Computed values

| crystal | symmetry | system | functional | remark | defect formation energy [eV] |
|---|---|---|---|---|---|
| ReMo2NbS8 | Pmm2 | neutral Mo interstitial, 24-atom supercell, elemental reference states | r2SCAN | doubtful: it includes the strain energy of another functional's geometry | 0.46 |
| GaRhIrTi | I-4m2 | neutral Ga vacancy defect, 32-atom supercell, elemental reference states | r2SCAN | - | 2.86 |